DFT results

| Compound | Symmetry | Case | Theory | Result |
|---|---|---|---|---|
| Br1 Cl1 H2 Na4 O2 | Pm | ε_[010] = -2%, uniaxial | LDA | strain energy per atom 1.273 meV/atom; uniaxial stress (+ tensile, − compressive) -1.408 GPa |
| SnPbGe2 | Pmc21 | -1.6% biaxial strain in the (001) plane | PET-OMAD-S (machine-learned potential) | strain energy per atom 4.245 meV/atom; average in-plane stress (tensile positive) -1.468 GPa |